Simulation summary

gas-phase reaction Si(CH3)2(N(CH3)2)2 + SiH(OSiH3)3 → Si(CH3)2(N(CH3)2)(Si(OSiH3)3) + HN(CH3)2, second reactant: a molecular model of a hydride; surface modeled: silica
functional: r2SCAN-D4//ωB97X-D3(BJ)
remark: not checked against measurements
activation enthalpy ΔH‡ at 298 K for the singlet pathway from isolated reactants: 186.0 kJ/mol

the gas-phase reaction SnCl3(StBu) → SnCl3(SH) + Me2C=CH2
functional: ωB97M(2)//PBE0-D3(BJ)
remark: not checked against measurements
ΔH‡_298K for a single step: 185.0 kJ/mol

the gas-phase reaction CH2CCHC(CH2)OH → CH2CCHCCH + H2O
functional: CCSD(T)//PBE0-D3(BJ)
remark: the same calculation in ωB97M-V missed its lab check on main-group barriers
activation enthalpy ΔH‡ at 298 K, one step: 299.3 kJ/mol

gas-phase reaction Y(OMe)3 + H2O → Y(OH)(OMe)2 + MeOH
functional: r2SCAN-D4//PBE0-D3(BJ)
remark: not checked against measurements; the saddle lies below the separated products; the reactants first form a complex; the barrier from the reactants' complex may be much higher
enthalpy of activation at 298 K (one step, relative to separated reactants): -83.9 kJ/mol

gas-phase reaction GaCl2(NEtMe) → GaHCl2 + MeN=CHMe
functional: PBE0-D3(BJ)
remark: not checked against measurements
ΔH‡_298K for a single step: 158.8 kJ/mol
entropy of activation at 298 K and 1 bar (one step): -14 J/(mol K)

gas-phase reaction PH2(tBu) → PH3 + Me2C=CH2
functional: r2SCAN-D4//PBE0-D3(BJ)
remark: not checked against measurements
ΔH‡_298K for a single step: 243.2 kJ/mol

the gas-phase reaction SiBr3N(CH3)2 → CH3NCH2 + SiHBr3
functional: r2SCAN+rVV10//PBE0-D3(BJ)
remark: the same calculation in ωB97M-V missed its lab check on main-group barriers
activation enthalpy ΔH‡ at 298 K, one step: 289.2 kJ/mol

gas-phase abstraction Ru(EtCp)(dmpd) + CH3 → Ru(CH3C(CH2)CHC(CH2)CH2)(EtCp) + CH4, dmpd: 2,4-dimethylpentadienyl
functional: PBE0-D3(BJ)//ωB97X-D3(BJ)
remark: the same calculation in ωB97M-V missed its lab check on activation energies
doublet TS enthalpy relative to isolated reactants (T = 298 K): 27.4 kJ/mol

the gas-phase reaction SiH3Cl → SiH2 + HCl
functional: ωB97M-V
remark: not checked against measurements; the saddle lies below the separated products
ΔH‡_298K for a single step: 302.8 kJ/mol
activation Gibbs energy ΔG‡ at 298 K and 1 bar for a single step: 298 kJ/mol
activation Gibbs energy ΔG‡ at 500 K and 1 bar for a single step: 294 kJ/mol
activation Gibbs energy ΔG‡ at 700 K and 1 bar for a single step: 291 kJ/mol
entropy of activation at 298 K and 1 bar (one step): 17 J/(mol K)

gas-phase reaction Mo(OMe)4 → MoH(OMe)3 + HCHO
functional: CCSD(T)//PBE0-D3(BJ)
remark: not checked against measurements; the saddle lies below the separated products; a ground state's spin is unsure; the products need a change of spin
ΔH‡_298K for a single step: 70.9 kJ/mol

gas-phase reaction AlCl2(OMe) → AlHCl2 + HCHO
functional: PBE0-D3(BJ)
remark: not checked against measurements; the saddle lies below the separated products
ΔH‡_298K for a single step: 179.8 kJ/mol
entropy of activation at 298 K and 1 bar (one step): -9 J/(mol K)

gas-phase reaction GeBr4 + HF → GeFBr3 + HBr
functional: ωB97M-V//PBE0-D3(BJ)
remark: not checked against measurements; the barrier from the reactants' complex may be much higher
enthalpy of activation at 298 K (one step, relative to separated reactants): 117.4 kJ/mol
single-step activation free energy from separated reactants at 298 K and 1 bar: 156 kJ/mol
single-step activation free energy from separated reactants at 500 K and 1 bar: 182 kJ/mol
single-step activation free energy from separated reactants at 700 K and 1 bar: 209 kJ/mol

gas-phase reaction Ru(EtCp)Et(CO)2 + NH3 → Ru(EtCp)(NH2)(CO)2 + C2H6
functional: ωB97M(2)//PBE0-D3(BJ)
remark: not checked against measurements; the barrier from the reactants' complex may be much higher
enthalpy of activation at 298 K (one step, relative to separated reactants): 250.4 kJ/mol

the gas-phase silylation CuCl + Si2Cl6 → Cu(SiCl3) + SiCl4
functional: PW6B95-D3(BJ)//ωB97X-D3(BJ)
remark: not checked against measurements
activation enthalpy ΔH‡ at 298 K for the singlet pathway from isolated reactants: -12.8 kJ/mol

protonolysis channel of the gas-phase TiI4 + (CH3)2NNH2 reaction leading to Ti(CH3N(CH3)NH)I3 + HI
functional: r2SCAN-D4//ωB97X-D3(BJ)
remark: the same calculation in ωB97M-V missed its lab check on activation energies; the saddle lies below the separated products
activation enthalpy ΔH‡ at 298 K for the singlet pathway from isolated reactants: -9.5 kJ/mol

the gas-phase reaction AlH2(NEtMe) → AlH2(NHMe) + C2H4
functional: ωB97M-V//PBE0-D3(BJ)
remark: not checked against measurements
ΔH‡_298K for a single step: 313.0 kJ/mol
activation Gibbs energy ΔG‡ at 298 K and 1 bar for a single step: 311 kJ/mol
activation Gibbs energy ΔG‡ at 500 K and 1 bar for a single step: 311 kJ/mol
activation Gibbs energy ΔG‡ at 700 K and 1 bar for a single step: 310 kJ/mol

gas-phase oxidative addition WCp2 + H2 → WH2Cp2
functional: r2SCAN-D4//ωB97X-D3(BJ)
remark: the same calculation in ωB97M-V missed its lab check on activation energies; spin-contaminated; strong spin-orbit coupling is left out
activation enthalpy ΔH‡ at 298 K for the singlet pathway from isolated reactants: 38.2 kJ/mol

gas-phase reaction BiH2(OiPr) → BiH + iPrOH
functional: CCSD(T)//PBE0-D3(BJ)
remark: not checked against measurements; the products need a change of spin
ΔH‡_298K for a single step: 142.0 kJ/mol

gas-phase reaction SiCl(CH3)3 + cyclo[NHSiH2NHSiH2] → Si(CH3)3(NHSiH2NHSiH2Cl), second reactant: a molecular model of a silazane ring of two Si; surface modeled: silicon nitride
functional: PBE0-D3(BJ)//ωB97X-D3(BJ)
remark: not checked against measurements; a structure keeps a stray imaginary mode
activation enthalpy ΔH‡ at 298 K for the singlet pathway from isolated reactants: 81.0 kJ/mol

homogeneous gas reaction in which W(CO)5 oxidatively adds SiH2Cl2 to afford W(SiH2Cl)Cl(CO)5
functional: PBE0-D3(BJ)//ωB97X-D3(BJ) (ωB97X-V for some structures)
remark: the same calculation in ωB97M-V missed its lab check on activation energies
activation enthalpy ΔH‡ at 298 K for the singlet pathway from isolated reactants: -5.1 kJ/mol

gas-phase reaction BCl3 + H2S → BCl2(SH) + HCl
functional: PBE0-D3(BJ)
remark: not checked against measurements; the barrier from the reactants' complex may be much higher
enthalpy of activation at 298 K (one step, relative to separated reactants): 66.1 kJ/mol
activation entropy ΔS‡ at 298 K and 1 bar, elementary step, referenced to the isolated reactants: -141 J/(mol K)

the gas-phase reaction HfF4 + H2S → HfF3(SH) + HF
functional: ωB97M-V//PBE0-D3(BJ)
remark: not checked against measurements; the saddle lies below the separated products; the barrier from the reactants' complex may be much higher
enthalpy of activation at 298 K (one step, relative to separated reactants): 51.4 kJ/mol
single-step activation free energy from separated reactants at 298 K and 1 bar: 91 kJ/mol
single-step activation free energy from separated reactants at 500 K and 1 bar: 119 kJ/mol
single-step activation free energy from separated reactants at 700 K and 1 bar: 146 kJ/mol

formation of RhOCl3 and N2 from RhCl3 and N2O by gas-phase O-atom transfer
functional: PBE0-D3(BJ)//ωB97X-D3(BJ)
remark: the same calculation in ωB97M-V missed its lab check on activation energies; a ground state's spin is unsure
activation enthalpy ΔH‡ at 298 K for the singlet pathway from isolated reactants: 108.5 kJ/mol

gas-phase reaction Ti(OiPr)4 → Ti(OH)(OiPr)3 + propene
functional: ωB97M-V//PBE0-D3(BJ)
remark: not checked against measurements
ΔH‡_298K for a single step: 246.1 kJ/mol
activation Gibbs energy ΔG‡ at 298 K and 1 bar for a single step: 242 kJ/mol
activation Gibbs energy ΔG‡ at 500 K and 1 bar for a single step: 240 kJ/mol
activation Gibbs energy ΔG‡ at 700 K and 1 bar for a single step: 236 kJ/mol

the gas-phase reaction MoCl4(thf)2 + H2 → MoHCl3(thf)2 + HCl, thf: tetrahydrofuran
functional: ωB97M-V//PBE0-D3(BJ)
remark: not checked against measurements; oxidative addition wasn't searched
enthalpy of activation at 298 K (one step, relative to separated reactants): 131.3 kJ/mol
single-step activation free energy from separated reactants at 298 K and 1 bar: 163 kJ/mol
single-step activation free energy from separated reactants at 500 K and 1 bar: 186 kJ/mol
single-step activation free energy from separated reactants at 700 K and 1 bar: 211 kJ/mol

the gas-phase reaction ZrCp2(OiPr)2 → ZrCp2H(OiPr) + Me2CO
functional: ωB97M-V//PBE0-D3(BJ)
remark: not checked against measurements
ΔH‡_298K for a single step: 199.5 kJ/mol
activation Gibbs energy ΔG‡ at 298 K and 1 bar for a single step: 202 kJ/mol
activation Gibbs energy ΔG‡ at 500 K and 1 bar for a single step: 203 kJ/mol
activation Gibbs energy ΔG‡ at 700 K and 1 bar for a single step: 203 kJ/mol

bimolecular gas-phase abstraction step CH3 + HfF4 → CH3F + HfF3
functional: ωB97M-V//ωB97X-D3(BJ)
remark: this method missed its lab check on activation energies; strong spin-orbit coupling is left out
doublet TS enthalpy relative to isolated reactants (T = 298 K): 212.6 kJ/mol

gas-phase reaction InH2(OSiMe3) → InH + SiMe3(OH)
functional: ωB97M-V//PBE0-D3(BJ)
remark: not checked against measurements
ΔH‡_298K for a single step: 192.4 kJ/mol
activation Gibbs energy ΔG‡ at 298 K and 1 bar for a single step: 190 kJ/mol
activation Gibbs energy ΔG‡ at 500 K and 1 bar for a single step: 188 kJ/mol
activation Gibbs energy ΔG‡ at 700 K and 1 bar for a single step: 187 kJ/mol

the gas-phase ligand exchange SiH3N(CH3)2 + Al(CH3)3 → SiH2(CH3)(N(CH3)2) + AlH(CH3)2
functional: r2SCAN-D4//ωB97X-D3(BJ)
remark: not checked against measurements
activation enthalpy ΔH‡ at 298 K for the singlet pathway from isolated reactants: 37.6 kJ/mol

gas-phase reaction Ge(NHMe)4 → GeH(NHMe)3 + HN=CH2
functional: PBE0-D3(BJ)
remark: not checked against measurements
ΔH‡_298K for a single step: 299.5 kJ/mol
entropy of activation at 298 K and 1 bar (one step): -11 J/(mol K)

MoO2Cl2 + SiH4 → Mo(SiH3O)(OH)Cl2 (addition, gas phase)
functional: r2SCAN-D4//ωB97X-D3(BJ)
remark: not checked against measurements
activation enthalpy ΔH‡ at 298 K for the singlet pathway from isolated reactants: 150.3 kJ/mol

gas-phase oxidative addition Pt(acac)2 + SiH4 → PtH(SiH3)(acac)2, acac: acetylacetonate
functional: ωB97M-V//ωB97X-D3(BJ)
remark: this method missed its lab check on activation energies
activation enthalpy ΔH‡ at 298 K for the singlet pathway from isolated reactants: 109.3 kJ/mol